Calculated properties

Q: What does r2SCAN give for Zn2Ag3Y (#194)?
A: The average Y Bader charge is 1.71 e, the average Ag Bader charge is -0.47 e and the average Zn Bader charge is -0.15 e.

Task: estimate the r²SCAN+rVV10 result for C10H20Cl3NbO2 (P-1).
Answer: 2p orbital population per O atom (occupied states) 4.2, occupied O 2p band centre relative to the VBM -5.05 eV, 3p orbital population per Cl atom (occupied states) 5.5 and occupied Cl 3p band centre relative to the VBM -2.37 eV

Task: estimate the r2SCAN result for RhCoHfMg (#99).
Answer: Hf 5d partial density of states at the Fermi level per eV per Hf atom 0.34, Co 3d partial density of states at the Fermi level per eV per Co atom 0.18 and Rh 4d partial density of states at the Fermi level per eV per Rh atom 0.32

Task: estimate the HSE06 result for CeLaGeCl2 (#156).
Answer: computed bandgap energy 0.8 eV

Task: estimate the r2SCAN result for LaAgSn (Pnma).
Answer: unscreened free-carrier plasma energy ħω_p 1.65 eV, minimum unscreened plasma energy over polarizations 1.32 eV, first (lowest) plasmon energy 11.93 eV, solar absorptance of an opaque sample 50 %, fraction of daylight transmitted by a 10-nm-thick film 24 % and width of the energy range where the principal components of Re ε differ in sign 0.00 eV

Task: estimate the r²SCAN+U result for TiTl2NaF6 (#139).
Answer: effective density of states at the valence band edge at 300 K 1.3e+21 cm^-3 and separation of the two highest valence bands in the VBM spin channel 2.94 eV

Q: What does r2SCAN give for Ni6Lu3Si2 (#229)?
A: The 3p orbital population per Si atom (occupied states) is 3.1 and the DOS-weighted average of E − EF over occupied Si 3p states is -4.10 eV.

Task: estimate the r²SCAN+rVV10 result for C17H15BrOS (P21).
Answer: convex hull distance ΔE_hull 167 meV per atom, cohesive energy 5.02 eV/atom and D_calc 1.65 g/cm³